Computed values

HSEsol run on W2C [P-31m], (11-20) surface, 5.2 Å film (remark: doubtful: it includes the strain energy of another functional's geometry) finished: surface energy = 3.8 J m⁻²
PET-OMat-S (machine-learned potential) run on CuNi2Sn4(10-11) surface [R-3m, no. 166], 10.7 Å film finished: surface energy = 0.8 J m⁻²
GGA-PBEsol run on In4Mg4Sn(001) surface [I4/mmm, no. 139], 6.6 Å film finished: surface energy = 0.7 J m⁻²
PET-OMAD-S (machine-learned potential) run on TiV2Ru [F-43m], (110) surface, 6.4 Å film finished: surface energy = 2.6 J m⁻²
r²SCAN run on TiCu2Al [P63/mmc], (10-10) surface, 7.1 Å film finished: surface energy = 2.4 J m⁻²
HSE run on Hf5Ru4V(110) surface [P4/mmm, no. 123], 4.5 Å film (remark: not the ground state; doubtful: it includes the strain energy of another functional's geometry) finished: surface energy = 2.3 J m⁻²
HISS run on AuRu2Y3(110) surface [P4/mmm, no. 123], 4.8 Å film (remark: doubtful: it includes the strain energy of another functional's geometry) finished: surface energy = 1.4 J m⁻²
HSE run on Al2As3Ga(100) surface [Pmn2_1, no. 31], 8.0 Å film finished: surface energy = 0.8 J m⁻²
HSE run on Sr6Pt2Au [P-31m], (11-20) surface, 14.8 Å film (remark: doubtful: it includes the strain energy of another functional's geometry) finished: surface energy = 0.6 J m⁻²
HISS run on RhZnSn [F-43m], (110) surface, 4.3 Å film (remark: doubtful: it includes the strain energy of another functional's geometry) finished: surface energy = 1.1 J m⁻²
GGA-PBEsol run on MgMnBi2S4Cl2 [C2/m], (010) surface, 3.8 Å film (remark: not the ground state) finished: surface energy = 0.3 J m⁻²
SevenNet-0 (machine-learned potential) run on Ca2CoO6Te(010) surface [P2_1/c, no. 14], 8.4 Å film finished: surface energy = 1.0 J m⁻²